DFT results

r²SCAN gives monoclinic KCa(NH2)3 in P21/c a bulk modulus of 18 GPa.
r²SCAN predicts that orthorhombic Y3Zn8 in Immm has a resistivity times mean free path along worst axis of 15.5 ×10⁻¹⁶ Ω m².
r2SCAN+rVV10 gives orthorhombic Ba2AgN in Cmcm a states at the Fermi level per eV per atom of its element (Ba 5d) of 0.051, a states at the Fermi level per eV per atom of its element (Ag 4d) of 0.002 and a states at the Fermi level per eV per atom of its element (N 2p) of 0.038.
r2SCAN+U+rVV10 predicts that monoclinic Li2Co(CO3)2·4H2O in C2/c has a field gradient Vzz (Li) of 0.084 ×10²¹ V/m², a field gradient's asymmetry (Li) of 0.50, a quadrupole coupling size (Li) of 0.082 MHz, a highest NQR line (Li) of 0.042 MHz, a field gradient Vzz (Co) of -7.04 ×10²¹ V/m² and a field gradient's asymmetry (Co) of 0.52.
r²SCAN gives tetragonal NiTaO4 in I41md a mean spins with what they induce (Ni) of 1 μB.
r2SCAN+U+rVV10 predicts that monoclinic CdMn2SnCl8 in P2/m has a theoretical band gap of 3.01 eV.
r²SCAN gives monoclinic Ac3Tc2O10 in C2/m an electron density of states mass of 3.1 m_e, an effective density of conduction states at 300 K of 1.4e+20 per cm³, a distance to the next conduction band of its spin of 0.09 eV, a hole mass of 9.3 m_e, a hole density of states mass of 10 m_e and an effective density of valence states at 300 K of 8.4e+20 per cm³.
r2SCAN+rVV10 predicts that tetragonal NaInGeTe4 in I-4 has a hole mass (in the ab plane) of 1.1 m_e and a hole mass (along c) of 1.3 m_e.
r²SCAN gives monoclinic Y3Ru2Zn4 in C2/m an elastic constant (C11) of 121 GPa, an elastic constant (C12) of 77.1 GPa, an elastic constant (C13) of 61.0 GPa, an elastic constant (C22) of 156 GPa, an elastic constant (C23) of 55.5 GPa and an elastic constant (C33) of 149 GPa.
r2SCAN shifted to the HSE06 gap predicts that tetragonal Ca2ZrF8 in I-42m has a refractive index at long wavelengths of 1.49, an electronic permittivity of 2.22, a refractive index at 589 nm of 1.50, a birefringence at long wavelengths of 0.003, a birefringence at 589 nm of 0.003 and a Abbe number of 89.
r2SCAN shifted to the HSE06 gap gives monoclinic YAl3O6 in C2/c a refractive index at 589 nm (at 16° from a) of 1.76, a refractive index at 589 nm (along b) of 1.77 and a refractive index at 589 nm (at 30° from c) of 1.80.
r²SCAN gives monoclinic AcBeZrN3 in P21/m a mean Bader charge (Be) of 1.70 e, a mean Bader charge (Ac) of 2.03 e, a mean Bader charge (Zr) of 2.34 e and a mean Bader charge (N) of -2.03 e.
r²SCAN gives the 119Sn nuclear gamma resonance (NGR) spectrum of tetragonal ordered BeSn0.5Si0.5P2 in I-4 an isomer shift against CaSnO3 or SnO2 (Sn) of 1.62 mm/s, a quadrupole splitting (Sn) of 0.06 mm/s, a field gradient Vzz (Sn) of -0.78 ×10²¹ V/m² and a field gradient's asymmetry (Sn) of 0.00.
r²SCAN predicts that orthorhombic Y3MnS6 in Cmc21 has a nearest neighbours (Mn–S) of 2.26 Å and a nearest neighbours (Y–S) of 2.67 Å.
r²SCAN predicts that orthorhombic Mg6Au5Sn in Immm has an elastic constant (C11) of 137 GPa, an elastic constant (C12) of 73.5 GPa, an elastic constant (C13) of 39.6 GPa, an elastic constant (C22) of 95.4 GPa, an elastic constant (C23) of 76.3 GPa and an elastic constant (C33) of 135 GPa.
r²SCAN predicts that monoclinic Cs2Mg3H8 in C2/m has an electron density of states mass of 0.53 m_e, an effective density of conduction states at 300 K of 9.6e+18 per cm³, a distance to the next conduction band of 0.90 eV, a hole mass of 1.6 m_e, a hole density of states mass of 3.4 m_e and an effective density of valence states at 300 K of 1.6e+20 per cm³.
r²SCAN predicts that Zr2V3Ru in P63/mmc has a quadrupole coupling size (V) of 2.21 MHz, a highest NQR line (V) of 0.431 MHz, a field gradient Vzz (Ru) of 9.79 ×10²¹ V/m², a field gradient's asymmetry (Ru) of 0.01, a quadrupole coupling size (Ru) of 109 MHz and a highest NQR line (Ru) of 32.7 MHz.
HSE gives monoclinic Mg2MnTe3 in Cc a theoretical band gap of 3.23 eV.
r²SCAN gives orthorhombic Ca2Au2In in Immm (remark: metallic, and in good metals electrons carry most of the heat) a bulk over shear modulus of 2.68, a longitudinal sound speed of 3.34 km/s, a transverse sound speed of 1.66 km/s, a mean sound speed of 1.87 km/s, a Debye temperature of 191 K and a minimum lattice thermal conductivity of 0.44 W/(m K).
HSE gives orthorhombic SrCu2S2 in Fddd a theoretical least direct gap of 1.93 eV and a theoretical band gap with spin-orbit coupling of 1.92 eV.
r²SCAN predicts that LaIr2P2 in I4/mmm has a mean Bader basin volume (La) of 19.6 Å³, a mean Bader basin volume (Ir) of 19.5 Å³ and a mean Bader basin volume (P) of 14.9 Å³.
r²SCAN predicts that tetragonal Ca4Rh in I41/amd has a mean Bader basin volume (Ca) of 24.7 Å³ and a mean Bader basin volume (Rh) of 62.3 Å³.
r²SCAN gives tetragonal Ba3BeON2 in P4/mmm a mean electron effective mass of 0.55 m_e.
r²SCAN gives trigonal MgCu2P2 in P-3m1 a states at the Fermi level per eV per atom of its element (Cu 3d) of 0.31 and a states at the Fermi level per eV per atom of its element (P 3p) of 0.73.